## single Zr adatom on the Ru(10-10) surface
GGA-PBEsol results
minimum adatom–Ru distance at the TS of the lowest-barrier hop: 2.40 Å
height above the topmost atom of the clean surface at the saddle point of the lowest-barrier hop: 1.54 Å
q_Bader(TS), lowest-barrier hop: 1.18 e
size of the adatom's Hirshfeld spin moment at the activated state of the easiest hop: 0.00 Bohr magnetons